Calculated properties

compound & symmetry & case & theory & remark & result \\
\hline
BaAgScF$_6$ & #163 & n-type carriers & HSE06 + SOC & - & Seebeck coefficient at 900 K (doping 1e+18 per cm³) -576 μV/K; Seebeck coefficient at 900 K (doping 1e+19 per cm³) -379 μV/K; Seebeck coefficient at 900 K (doping 1e+20 per cm³) -190 μV/K \\
La(H$_2$PO$_2$)$_3$·H$_2$O & #2 & - & r2SCAN+rVV10 & without LO-TO splitting & highest zone-center phonon frequency 3518 cm⁻¹ \\
CuZn$_3$InS$_5$ & #1 & - & r²SCAN & signs depend on the cell's orientation & second-harmonic coefficient (d11) 7.09 pm/V; second-harmonic coefficient (d32) -6.24 pm/V; second-harmonic coefficient (d31) 3.10 pm/V; second-harmonic coefficient (d33) -1.99 pm/V; second-harmonic coefficient (d16) 1.32 pm/V; second-harmonic coefficient (d13) -1.10 pm/V \\
CuScSnSe$_2$S & #63 & - & r²SCAN & - & nearest neighbours (Cu–S) 2.33 Å; nearest neighbours (Cu–Se) 2.42 Å; nearest neighbours (Sc–S) 2.62 Å; nearest neighbours (Sn–S) 2.95 Å \\